DFT results

r²SCAN gives Ba2Nb2O7 (barium niobium oxide) [C2/m, monoclinic] ([010] axis strained uniaxially by -1.5%) a volume of 20 Å³/atom.